Computed values

According to r²SCAN on HSE06 geometries, a nearest-neighbor P_C–B_C pair in 4H-SiC (4H polytype, charge +1, spin 1/2, on the quasi-cubic site of C and the quasi-cubic site of C, about C1 symmetry, nucleus: C with 4 Si at 1.88 to 1.90 Å, 3.07 Å from the atom with the most spin) (remark: in a test radical the isotropic part was over 25% off the all-electron value) has a ¹³C isotropic hyperfine parameter a_iso of 22.2 MHz and an anisotropic ¹³C HFC A_aniso (A∥ = A_iso + 2A_aniso) of 8.01 MHz.
According to DD-PBE0 on HSE06 geometries, a Hg_C center in cubic diamond (C) (charge 0, spin 1, about C2v symmetry, nucleus: C with 3 C at 1.49 to 1.50 Å and 1 Hg at 1.96 Å, with the most spin, mean of 2 alike) has a ¹³C isotropic hyperfine parameter a_iso of 27.2 MHz, an anisotropic ¹³C HFC A_aniso (A∥ = A_iso + 2A_aniso) of 25.5 MHz and a ∫(ρ↑ − ρ↓) dV over the atom's Voronoi cell of 0.413 electrons.
According to DD-PBE0 on HSE06 geometries, a nearest-neighbor C_N–C_N pair in sinoite (Si2N2O) (charge 0, spin 1, about C1 symmetry, nucleus: C with 3 Si at 1.80 to 1.81 Å, part of the defect, 2.88 Å from the atom with the most spin) has a ¹³C isotropic hyperfine parameter a_iso of 32.2 MHz, an anisotropic ¹³C HFC A_aniso (A∥ = A_iso + 2A_aniso) of 33.8 MHz and a ∫(ρ↑ − ρ↓) dV over the atom's Voronoi cell of 0.806 electrons.
According to r²SCAN on HSE06 geometries, a nearest-neighbor Mg_Al–C_Al pair in sapphire (Al2O3) (charge +1, spin 1/2, about C1 symmetry, nucleus: C with 3 O at 1.29 to 1.30 Å, part of the defect, 2.85 Å from the atom with the most spin) (remark: in a test radical the isotropic part was over 25% off the all-electron value) has a ¹³C isotropic hyperfine parameter a_iso of 0.04 MHz and an anisotropic ¹³C HFC A_aniso (A∥ = A_iso + 2A_aniso) of 0.78 MHz.
According to r²SCAN on HSE06 geometries, a nearest-neighbor Va_O–C_O pair in monoclinic Ga2O3 (charge -1, spin 1/2, on the O site with 3 Ga at a mean 1.91 Å and the O site with 4 Ga at a mean 2.01 Å, about Cs symmetry, nucleus: C with 4 Ga at 1.93 to 1.96 Å, part of the defect, 4.1 Å from the atom with the most spin) (remark: this charge is never the stable one; in a test radical the isotropic part was over 25% off the all-electron value) has a ¹³C isotropic hyperfine parameter a_iso of 37.3 MHz and an anisotropic ¹³C HFC A_aniso (A∥ = A_iso + 2A_aniso) of 5.71 MHz.
At the PBEsol on HSE06 geometries level, a nearest-neighbor Ge_Al–C_N pair in wurtzite AlN (charge -1, spin 1/2, about Cs symmetry, nucleus: C with 1 Ge at 1.91 Å and 3 Al at 1.93 to 1.95 Å, part of the defect, 1.91 Å from the atom with the most spin) (remark: this charge is never the stable one; rough, as it's sensitive to the k-mesh) shows a ¹³C isotropic hyperfine parameter a_iso of 10.3 MHz and an anisotropic ¹³C HFC A_aniso (A∥ = A_iso + 2A_aniso) of 0.88 MHz.
According to r²SCAN on HSE06 geometries, a nearest-neighbor Zr_Hf–C_O pair in o-HfO2 (space group Pca2_1) (charge +1, spin 1/2, on the O site with 4 Hf at a mean 2.18 Å, about C1 symmetry, nucleus: C with 1 O at 1.43 Å, 3 Hf at 2.22 to 2.52 Å and 1 Zr at 2.25 Å, part of the defect and with the most spin) (remark: the electron may be partly the host's own; in a test radical the isotropic part was over 25% off the all-electron value) has a ¹³C isotropic hyperfine parameter a_iso of 115 MHz and an anisotropic ¹³C HFC A_aniso (A∥ = A_iso + 2A_aniso) of 65.0 MHz.